Simulation summary

When the etch step (*NH)2(*O)SiF + HCl(g) → (*NH)2SiClF + *OH (HCl breaking the Si-O back bond) on Si2N2O (amorphous, surface groups per nm²: 1.7 NH2, 3.4 OH, 3.4 NH) (at the Si that starts bonded to F at 1.59, O at 1.64, N at 1.69 and N at 1.71 Å, whose 1.64 Å bond breaks, 1.18 nm² cell) is calculated with RPBE//r²SCAN+rVV10 (remark: r2SCAN+rVV10 missed its lab check on barriers; a higher saddle may lie on the way; its edge-sharing tetrahedra may be unusually reactive; one patch of a glass that a learned potential made; one site of one small amorphous model; the surface is metastable, as it has a lower form), the ΔETS vs. isolated reactants is 1.65 eV and the reverse barrier is 1.45 eV.
We ran r²SCAN+rVV10 on the reaction Si-O + HCl → Si-Cl + H-O of one molecule with one Si-O bond in amorphous SiO2 of low density (lowest found in a search over such bonds) (remark: barely checked against measurements; the glass is a bond-switching model; probably about 0.2 eV too low, to judge by coupled cluster on molecules; the attacked bond doesn't fully break) and found that its TS energy (relative to the isolated molecule and bare glass) is 0.60 eV.
When the reaction Si-C + HCl → Si-Cl + H-C of one molecule with one Si-C bond in SiOCN (amorphous, 11 at% H, model formula Si40O40N18C10H14) (at one 2.03 Å bond picked for a low transition state, with the attacked Si bonded to 1 O, 1 N and 2 C, and the leaving C to 4 Si at angles of 99°, 115° and 116° to the bond) is calculated with rev-vdW-DF2 on r²SCAN+rVV10 geometries (remark: barely checked against measurements; the glass is a bond-switching model; probably about 0.2 eV too low, to judge by coupled cluster on molecules; the highest of 2 saddles), the TS energy (relative to the isolated molecule and bare glass) is 0.87 eV and the energy barrier relative to the most stable pre-reaction complex at the bond is 1.42 eV.
We ran PBE0-D3(BJ) on r²SCAN+rVV10 geometries on the reaction Si-Si + H2S → Si-SH + H-Si of one molecule with one Si-Si bond in amorphous SiC:H dielectric whose H atomic fraction is 42% (represented by Si40C44H60) (mean over 3 typical bonds) (remark: barely checked against measurements; the glass is a bond-switching model; probably about 0.2 eV too low, to judge by coupled cluster on molecules; many such bonds gave no path) and found that its TS energy (relative to the isolated molecule and bare glass) is 2.55 eV and its energy barrier relative to the most stable pre-reaction complex at the bond is 1.88 eV.